Computed values

When Ba₅PdAu (C2/c) is calculated with DFT (r2SCAN), the quadrupole coupling size (Au) is 397 MHz and the highest NQR line (Au) is 200 MHz.
When RbAg2SbS4 (P3221) (on the r2SCAN+rVV10 structure) is calculated with G₀W₀@r2SCAN, the calculated least direct gap is 2.23 eV.
We ran DFT (r2SCAN) on Pd₃Au₂Zn₄ (C2/m) and found that its field gradient Vzz (Au) is 12.9 ×10²¹ V/m², its field gradient's asymmetry (Au) is 0.28, its quadrupole coupling size (Au) is 171 MHz and its highest NQR line (Au) is 86.6 MHz.
We ran DFT (r2SCAN) on the 197Au Mössbauer resonance in LaAuSi (Immm) and found that its quadrupole splitting (Au) is 5.15 mm/s, its field gradient Vzz (Au) is 48.5 ×10²¹ V/m² and its field gradient's asymmetry (Au) is 0.06.
We ran hybrid DFT (HSE06) on BiRhSbO₆ (P3̄1c) and found that its sizes of the largest moments within atomic spheres (Rh) is 0.61 μB.
We ran r2SCAN with HSE06 band edges on Rb on Na's site in Rb2NaAl6F21 (C2) (in the growth that favours it most) (remark: By its imaginary polar vibration the perfect crystal would distort at 0 K, and these numbers are for the undistorted form) and found that its formation energy with Fermi level at valence band top (charge +1) is -1.43 eV and its formation energy with Fermi level at valence band top (charge 0) is 0.72 eV.
When the 197Au Mössbauer resonance in K₂AuAsS₄ (P2₁/m) is calculated with r2SCAN+rVV10, the quadrupole splitting (Au) is -5.98 mm/s, the field gradient Vzz (Au) is -54.5 ×10²¹ V/m² and the field gradient's asymmetry (Au) is 0.46.
When a K substitutional on Ba (K_{Ba}) in double perovskite Ba₂ScSbO₆ is calculated with DD-RSH-CAM (remark: further charges may be stable), the transition level above valence band (+1/0) is 1.19 eV and the transition level below conduction band (+1/0) is 5.65 eV.
We ran HSE06 with spin–orbit coupling on rock-salt lanthanum mononitride (Fm3̄m) and found that its undoped carriers of each sign (300 K) is 8e+13 per cm³.
When CaLa₂Mg₅ (I4/mmm) is calculated with DFT (r2SCAN), the quadrupole coupling size (La) is 45.4 MHz and the highest NQR line (La) is 9.74 MHz.
We ran DFT (r2SCAN) on the 193Ir Mössbauer resonance in La₂Ir₂Al (C2/c) and found that its quadrupole splitting (Ir) is 6.24 mm/s, its field gradient Vzz (Ir) is 36.3 ×10²¹ V/m² and its field gradient's asymmetry (Ir) is 0.85.
When Fe2Rh3 (I4/mmm) is calculated with r2SCAN with spin–orbit coupling, the orbital moments (spins along c, Fe) is 0.061 μB.
We ran r2SCAN+rVV10 on the 193Ir Mössbauer spectrum of MnIrO6 (C2) and found that its quadrupole splitting (Ir) is -2.71 mm/s, its field gradient Vzz (Ir) is -16.5 ×10²¹ V/m² and its field gradient's asymmetry (Ir) is 0.62.
When Ti6GaSn (Pm-3) is calculated with DFT (r2SCAN), the Curie Weiss temperature is -6.9 K.
We ran GW (G₀W₀@r2SCAN) on Ag₂CdSnSeS₃ (Cm) and found that its calculated band gap is 1.29 eV.
When a S vacancy (V_{S}) in W₂SeS₃ (Pm) (1b site (0.33, 0.5, 0.24)) is calculated with hybrid DFT (HSE06), the transition level above valence band (0/-1) is 1.02 eV and the transition level below conduction band (0/-1) is 0.52 eV.
We ran r2SCAN+rVV10 on P-62m Pd2Ge(10-10) on I-42d CuAlS2(101) (remark: this method failed a lab check: work of separation) and found that its work of separation is 1.09 J/m².
We ran r2SCAN+rVV10 on Rb₈I₄Br₃ (C2/m) and found that its volume is 48.0 Å³/atom.
We ran DFT (r2SCAN) on YTiTaO₆ (yttrium titanium tantalum oxide) (P2₁/c) and found that its hole polaron mass is 7.1 m_e.
We ran r2SCAN with spin–orbit coupling on huntite-type GdAB and found that its magnetic anisotropy constant is -0.086 MJ/m³ and its magnetic anisotropy energy is -0.098 meV per magnetic atom.
When WMn3Pt12 (P4/mmm) is calculated with r2SCAN with spin–orbit coupling, the orbital moments (spins along a, W) is -0.004 μB.
We ran DFT (r2SCAN) on ScCoIr (Imma) and found that its field gradient Vzz (Ir) is -30.8 ×10²¹ V/m², its field gradient's asymmetry (Ir) is 0.20, its quadrupole coupling size (Ir) is 607 MHz and its highest NQR line (Ir) is 306 MHz.
When a Gd substitutional on Zn (Gd_{Zn}) in chalcopyrite zinc tin diphosphide (I4̄2d) (Δμ at the growth limit of lowest defect ΔHf) is calculated with r2SCAN with HSE06 band edges, the formation energy with Fermi level in mid gap is 2.21 eV.
We ran DFT (r2SCAN) on Y2RhIrAl4 (Amm2) and found that its field gradient Vzz (Ir) is -9.62 ×10²¹ V/m², its field gradient's asymmetry (Ir) is 0.64, its quadrupole coupling size (Ir) is 190 MHz and its highest NQR line (Ir) is 101 MHz.
When P-3m1 BaMg2As2(0001) on P3121 BeF2(10-10) is calculated with r2SCAN+rVV10, the work of separation is 0.29 J/m² and the interface dipole is -0.74 eV.
We ran r2SCAN with HSE06 band edges on an O substitutional on N (O_{N}) in Ba₂VN₃ (Cmce) (on the 8f position with (x, y, z) = (0, 0.1, 0.37)) (remark: further charges may be stable) and found that its transition level below conduction band (+1/0) is 0.04 eV.
When Mn₃Al₉Ge (P6₃/mmc) is calculated with DFT (r2SCAN) (remark: With all its spins parallel, the crystal lies 3.6 meV per spin above this order in r2SCAN, which is far more than in the model. So its spins don't follow the model, and none of these values can be relied on), the Curie Weiss temperature is 842 K.
We ran HSE06 with a spin-orbit shift on the ZrNI/BiBrTe vdW heterojunction and found that its calculated lower sheet's gap is 1.226 eV and its calculated upper sheet's gap is 1.168 eV.
When a Nb substitutional on Hf (Nb_{Hf}) in Hf₂(CN₂)N₂ (P3̄m1) is calculated with r2SCAN with HSE06 band edges, the zero phonon line (hole capture at charge 0) is 2.86 eV, the relaxation energy (hole capture at charge 0) is 0.53 eV, the mean phonon energy (hole capture at charge 0) is 82 meV, the emission peak if radiative (hole capture at charge 0) is 2.33 eV and the emission width at 300 K (hole capture at charge 0) is 0.51 eV.
When Cs₂CuNi₃F₁₂ (R3̄m) is calculated with r2SCAN+U, the field gradient's asymmetry (Ni) is 0.05.
We ran DFT (r2SCAN) on Cr₂Co₃Zn (P4/mmm) and found that its Curie temperature is 312 K, its spin wave stiffness is 194 meV Å² and its exchange stiffness is 6.8 pJ/m.
When LaNiIrSn₂ (P4/nmm) is calculated with DFT (r2SCAN), the field gradient Vzz (Ir) is -3.61 ×10²¹ V/m², the field gradient's asymmetry (Ir) is 0.00, the quadrupole coupling size (Ir) is 71.2 MHz and the highest NQR line (Ir) is 35.6 MHz.